Calculated properties

AuCu₂Zn intermetallic (Pmmm, No. 47), Ag substituting for Cu, 1 in every 16 substituted by HSE06 (remark: doubtful: it includes the strain energy of another functional's geometry) => substitution energy 0.23 eV
YCuSi (P63/mmc), Ge substituting for Si, 1 in 8 by LDA (remark: doubtful: it includes the strain energy of another functional's geometry) => substitution energy -0.06 eV
barium cobalt sulfide (BaCo₂S₃) (Cmcm, No. 63), I substituting for S (4-fold site), 1 in every 12 substituted by PBEsol => substitution energy 1.86 eV
zirconium titanium carbide (ZrTi₅C₆) (P4/mmm, No. 123), N substituting for C (site 3 of 4), 1 in every 24 substituted by HSE06 => substitution energy -2.62 eV
2H-TaSe₂ (P6₃/mmc, No. 194), Sc substituting for Ta, 1 in every 8 substituted by mBEEF (remark: doubtful: it includes the strain energy of another functional's geometry) => substitution energy -1.30 eV
L12 GaFe₃ (Pm3̄m, No. 221), Pd substituting for Fe, 1 in every 24 substituted by mBEEF (remark: doubtful: it includes the strain energy of another functional's geometry) => substitution energy -0.07 eV
CrLaOSe₂ (C2/m, No. 12), Co substituting for Cr (12-fold site), 1 in every 6 substituted by r2SCAN (remark: doubtful: it includes the strain energy of another functional's geometry) => substitution energy 2.31 eV
titanium germanide (Ti₅Ge₃) (P3̄1m, No. 162), Bi substituting for Ge, 1 in every 18 substituted by BEEF-vdW => substitution energy 2.03 eV
Pt₂AgGa intermetallic (P4/mmm, No. 123), Si substituting for Ga, 1 in every 8 substituted by PBEsol => substitution energy -0.10 eV
rubidium silver bromide (Rb₂AgBr₃) (Pnma, No. 62), Pb substituting for Ag, 1 in every 8 substituted by optPBE-vdW (remark: doubtful: it includes the strain energy of another functional's geometry) => substitution energy 1.00 eV
barium scandium silver oxide (Ba₂ScAgO₄) (P4/mmm, No. 123), Ti substituting for Sc, 1 in every 4 substituted by r2SCAN => substitution energy 0.91 eV
Al₂Cu₂Se₃Te (C2, No. 5), Bi substituting for Se (site 2 of 2), 1 in every 12 substituted by rev-vdW-DF2 (remark: doubtful: it includes the strain energy of another functional's geometry) => substitution energy 2.37 eV
CdZn5O6 (Pm), Al substituting for Zn (site 4 of 5), 1 in 10 by LDA (remark: doubtful: it includes the strain energy of another functional's geometry) => substitution energy -3.43 eV
terbium iridium silicide (TbIrSi₃) (I4mm, No. 107), Bi substituting for Si (5-fold site), 1 in every 15 substituted by PBEsol => substitution energy 2.02 eV
Cr₄GeC₂P (P6̄m2, No. 187), S substituting for P, 1 in every 4 substituted by r2SCAN => substitution energy -0.43 eV
TlAuSe (C2/m), Sb substituting for Se, 1 in 12 by r2SCAN => substitution energy 1.37 eV
beta-V₂O₅ (P2₁/m, No. 11), Ge substituting for O (site 5 of 5), 1 in every 20 substituted by LDA (remark: doubtful: it includes the strain energy of another functional's geometry) => substitution energy 4.14 eV
WMoIr₃Co₃ intermetallic (P6̄m2, No. 187), Fe substituting for Co, 1 in every 9 substituted by PBEsol => substitution energy 0.01 eV
3R-InCuO₂, Se substituting for O, 1 in every 14 substituted by HSE06 => substitution energy 3.08 eV
SnPb₃SSe₃ (Pmm2, No. 25), P substituting for Se (site 2 of 3), 1 in every 12 substituted by SevenNet-l3i5 (machine-learned potential) => substitution energy 1.11 eV
rock-salt PbSe (Fm3̄m, No. 225), Li substituting for Pb, 1 in every 16 substituted by r2SCAN => substitution energy -0.28 eV
magnesium cadmium mercury sulfide (MgCd₃Hg₃S₇) (P1, No. 1), Cu substituting for Cd (site 1 of 3), 1 in every 6 substituted by r2SCAN+rVV10 => substitution energy 1.63 eV
Cu₂Al₃ intermetallic (P3̄m1, No. 164), Ta substituting for Al (6-fold site), 1 in every 27 substituted by OFR2 (remark: doubtful: it includes the strain energy of another functional's geometry) => substitution energy 2.00 eV
PtSTe (Pm, No. 6), Bi substituting for Te (site 1 of 4), 1 in every 8 substituted by rev-vdW-DF2 (remark: doubtful: it includes the strain energy of another functional's geometry) => substitution energy 0.14 eV